Simulation summary

compound, case, method, remark, proportion of the CBM wavefunction residing on C [%], CB edge exchange splitting (minority spin minus majority spin) [eV]
crystalline InAlP₂ (P-4m2) with 3.4×10²⁰ cm⁻³ of C impurities at 3.12% In-site occupancy, "ordered alloy host, neutral periodic dopants, undoped r2SCAN lattice kept, Wyckoff site symmetry m, no SOC", LAK on r²SCAN geometries, "not checked against measurements; another form is close in energy, and other methods may prefer it", 1.0, 0.005